Simulation summary

Ag$_3$NSeO$_3$ (R3c) was studied in r2SCAN+rVV10, where its shear modulus of elasticity equals 11 GPa and its elastic modulus (E) equals 31 GPa.
Mn$_{24}$ClF$_{47}$ (P1) was studied in r2SCAN+U, where its shear modulus of elasticity equals 25 GPa and its elastic modulus (E) equals 69 GPa.
Within r2SCAN, Y$_3$Au$_3$Sb$_4$ (yttrium gold antimonide) (I$\bar{4}$3d) is found to have a shear modulus of elasticity of 42 GPa and an elastic modulus (E) of 109 GPa.